Simulation summary

crystal  symmetry  method  result
tetragonal Sr2MnO3Cl  P4/nmm  r²SCAN+U  avg. Bader vol. (Sr) 16.4 Å³; avg. Bader vol. (Mn) 8.3 Å³; avg. Bader vol. (O) 13.8 Å³; avg. Bader vol. (Cl) 27.7 Å³
trigonal Sr3MgIr2O9  P-3m1  DFT-r2SCAN  avg. Bader vol. (Sr) 15.9 Å³; avg. Bader vol. (Mg) 4.3 Å³; avg. Bader vol. (Ir) 10.7 Å³; avg. Bader vol. (O) 12.3 Å³
triclinic C20H14F4N4O2  P-1  r²SCAN+rVV10  avg. Bader vol. (C) 8.8 Å³; avg. Bader vol. (H) 5.5 Å³; avg. Bader vol. (O) 18.6 Å³; avg. Bader vol. (N) 13.7 Å³; avg. Bader vol. (F) 14.6 Å³
tetragonal PaFeAsN  P4/nmm  DFT-r2SCAN  avg. Bader vol. (Pa) 17.4 Å³; avg. Bader vol. (Fe) 12.9 Å³; avg. Bader vol. (As) 21.9 Å³; avg. Bader vol. (N) 11.1 Å³
Tl2CaPaTe4  P2/m  r²SCAN+rVV10  avg. Bader vol. (Tl) 32.3 Å³; avg. Bader vol. (Ca) 14.8 Å³; avg. Bader vol. (Pa) 23.6 Å³; avg. Bader vol. (Te) 44.3 Å³
cubic Ba2MnPoO6  Fm-3m  r²SCAN+U  avg. Bader vol. (Ba) 21.8 Å³; avg. Bader vol. (Mn) 7.0 Å³; avg. Bader vol. (Po) 13.9 Å³; avg. Bader vol. (O) 12.9 Å³
orthorhombic Mg2CrGa3  Cmcm  DFT-r2SCAN  avg. Bader vol. (Mg) 6.8 Å³; avg. Bader vol. (Cr) 16.9 Å³; avg. Bader vol. (Ga) 24.2 Å³
Ag2PdCl5  Cmcm  r²SCAN+rVV10  avg. Bader vol. (Ag) 19.9 Å³; avg. Bader vol. (Pd) 14.0 Å³; avg. Bader vol. (Cl) 26.6 Å³